First-principles data

Calculations on HfZr5Ru4 (P4/mmm) with optB88-vdW yield a density of states within about 0.4 eV of the Fermi level of 0.624 states/eV per atom.

With DFT-HSE06, we obtain for a neutral vacancy on the Rh sublattice (8-fold site) in tetragonal RuRh2NiAl4 (No. 99) (calculated in a cell of 32 atoms) a density of states within about 0.4 eV of the Fermi level of 0.229 states/eV per atom.

Calculations on a Lu substitutional on Sc in rhombohedral Sc2Mn3Al (No. 166) (1 out of 8) with MS-PBEl yield a density of states within about 0.4 eV of the Fermi level of 0.838 states/eV per atom.

With DFT-PBEsol, we obtain for a Sn substitutional on Si in tetragonal Ba2Pt5Si (No. 107) (1 out of 4) a density of states within about 0.4 eV of the Fermi level of 0.377 states/eV per atom.

With DFT-HSE06, we obtain for a Cu substitutional on Pt in monoclinic Ca3Pt6PdB2 (No. 12) (1 out of 18) a density of states within about 0.4 eV of the Fermi level of 0.185 states/eV per atom.

Calculations on neutral antisite Zr on the Cu sublattice in cubic ZrNi4Cu (No. 216) (calculated in a cell of 24 atoms) with MS-PBEl yield a density of states within about 0.4 eV of the Fermi level of 0.651 states/eV per atom.

Calculations on rhombohedral HfTi3C3N (No. 160) with DFT-r2SCAN yield a density of states within about 0.4 eV of the Fermi level of 0.180 states/eV per atom.

With BEEF-vdW, we obtain for tetragonal Y2AgGa9 (No. 123) a density of states within about 0.4 eV of the Fermi level of 0.310 states/eV per atom.

Calculations on hexagonal Au2InSn3 (No. 187) with rMS-RPBEl yield a density of states within about 0.4 eV of the Fermi level of 0.442 states/eV per atom.

Calculations on an In substitutional on Al (site 3 of 5) in tetragonal TiAl3 (No. 139) (4.17% In doping) with AM05 yield a density of states within about 0.4 eV of the Fermi level of 0.398 states/eV per atom.

Calculations on a Fe substitutional on Cu in auricupride (AuCu3) (1 out of 24) with optB88-vdW yield a density of states within about 0.4 eV of the Fermi level of 0.361 states/eV per atom, a spin polarisation near the Fermi level of -21.75 %, a net spin moment of the cell of 2.528 μB and a largest spin moment on one atom of 2.699 μB.

With r²SCAN+rVV10, we obtain for tetragonal Mo5Cr4 (No. 139) a density of states within about 0.4 eV of the Fermi level of 0.685 states/eV per atom.